Simulation summary

Within HSE06, La2CaTiO6 (space group R-3) (cell parameters taken from La2PbTiO6) is found to have a mean nearest-neighbor separation of 2.132 angstrom and a ⟨dNN⟩ (Ca site, 6-fold coordination) of 2.412 angstrom. half-Heusler ZrRhSb (under biaxial strain of +1.5% in the (110) plane, other dimensions fixed) was studied in r2SCAN, where its mean nearest-neighbor separation equals 2.744 angstrom, its minimum distance from Rh to its nearest neighbors equals 2.742 angstrom and its longest Rh bond length in the first coordination shell equals 2.767 angstrom. Within r2SCAN, Hf2Mo (space group P4/mmm) (cell parameters taken from Ta2Mo) is found to have a mean nearest-neighbor separation of 2.759 angstrom and a first-shell ⟨d⟩ at the Hf site of 2.998 angstrom. Within r2SCAN, Lu3AlC (space group Pm-3m) (cell parameters taken from Sc3AlC) is found to have a mean nearest-neighbor separation of 2.438 angstrom and a ⟨dNN⟩ (Lu site, 2-fold coordination) of 2.251 angstrom. Within r2SCAN, Ga3BP3Sb (space group Amm2) (cell parameters taken from Al3BP3Sb) is found to have a mean nearest-neighbor separation of 2.219 angstrom and a ⟨dNN⟩ (Ga site, 4-fold coordination) of 2.413 angstrom. NbCu2 (space group Immm) (cell parameters taken from NbNi2) was studied in PBEsol, where its mean nearest-neighbor separation equals 2.533 angstrom and its ⟨dNN⟩ (Cu site, 12-fold coordination) equals 2.612 angstrom. Ti4Pt4Pb3Si (space group Amm2) (cell parameters taken from Ti4Pt4Ge3Si) was studied in r2SCAN, where its mean nearest-neighbor separation equals 2.502 angstrom and its ⟨dNN⟩ (Pb site, 4-fold coordination) equals 2.621 angstrom. HfZr2TiO8 (space group P-42m) (under biaxial strain of +1% in the (100) plane, other dimensions fixed) was studied in r2SCAN, where its mean nearest-neighbor separation equals 2.004 angstrom, its minimum distance from Zr to its nearest neighbors equals 2.101 angstrom and its longest Zr bond length in the first coordination shell equals 2.369 angstrom. Ti2P2TeSe (space group Imm2) (cell parameters taken from Zr2P2TeSe) was studied in r2SCAN, where its mean nearest-neighbor separation equals 2.553 angstrom and its ⟨dNN⟩ (Ti site, 9-fold coordination) equals 2.799 angstrom. aluminum tantalate (space group P2/c) (cell parameters taken from AlVO4) was studied in r2SCAN, where its mean nearest-neighbor separation equals 1.824 angstrom and its ⟨dNN⟩ (Ta site, 6-fold coordination) equals 1.954 angstrom. Ba2PtAu (space group Amm2) (cell parameters taken from Ca2PtAu) was studied in r2SCAN, where its mean nearest-neighbor separation equals 2.902 angstrom and its ⟨dNN⟩ (Ba site, 7-fold coordination) equals 3.071 angstrom. Within r2SCAN, CaGaAlSe2S2 (space group P21) (under biaxial strain of +1.6% in the (010) plane, other dimensions fixed) is found to have a mean nearest-neighbor separation of 2.395 angstrom and a longest Ga bond length in the first coordination shell of 2.446 angstrom.